- ordinary Hf–O bond near the interface between the HfO2 film and the GaAs(110) surface, 1.8 Å into the amorphous HfO2 from interface 1, the upper (110) face of GaAs against HfO2, total charge 0, reaction: Hf-O + H2 → Hf-H + H-O: r2SCAN (remark: one path at one site in one model; the reactants have a lower arrangement; the products have a lower arrangement; only H's modes are counted; not checked against measurements) ΔZPE of the forward barrier for H -0.094 eV, zero-point energy of the transition state minus that of the reactant state, with deuterium -0.066 eV, ΔZPE‡_rev (H) -0.146 eV, ZPE(transition state) − ZPE(final state) for deuterium -0.103 eV, ΔZPE of reaction for H 0.052 eV, ΔE_ZPE (reaction, D) 0.037 eV
- the reaction Ru(chd)(CO)3* → Ru(cyclo[CH2CHCHCHCHCH])(CO)3* + H* on Ru(10-15), chd: 1,3-cyclohexadiene: rev-vdW-DF2 (remark: the barrier may be far too high, as the path may not begin at the reactant's lowest pose; it probably has a faster way to split) ZPVE correction to the forward barrier height -0.19 eV